Calculated properties

rSCAN gives tetragonal CaScTaPt₂ [I4̄m2, no. 119] a V/N of 21.6 Å³ per atom.

PET-OMat-S (machine-learned potential) predicts that tetragonal Rh₃Al₂In [P4/mmm, no. 123] has a V/N of 14.7 Å³ per atom.

PET-OMAD-S (machine-learned potential) gives trigonal InGaTe [P3m1, no. 156] a V/N of 26.4 Å³ per atom.

PBEsol predicts that orthorhombic Nb₅Pb [Cmmm, no. 65] has a V/N of 18.4 Å³ per atom.

optB88-vdW gives trigonal Pt₂Se₃Te [P3m1, no. 156] (-2% uniaxial strain along [1-100]) a V/N of 23.1 Å³ per atom.

PET-OMat-S (machine-learned potential) predicts that hexagonal YZr₃ [P6̄m2, no. 187] has a V/N of 25.2 Å³ per atom.

PBEsol gives NaLiHgSiSe4 [I-4] a V/N of 25.7 Å³ per atom.

SevenNet-l3i5 (machine-learned potential) gives PbBiO2F [P21/m] (+1.5% uniaxial strain along [001]) a V/N of 19.1 Å³ per atom.

HSE06 gives tetragonal Be₄CdTe₅ [I4̄m2, no. 119] (+1.6% uniaxial strain along [001]) a V/N of 24.8 Å³ per atom.

SCAN gives cubic NiAlSb [F4̄3m, no. 216] a V/N of 17.0 Å³ per atom.

AM05 predicts that orthorhombic Be₂PN₃ [Cmc2₁, no. 36] (at 5 GPa) has a V/N of 7.6 Å³ per atom.

r²SCAN predicts that tetragonal NaCuC₂ [P4/mmm, no. 123] (-1% uniaxial strain along [100]) has a V/N of 16.9 Å³ per atom.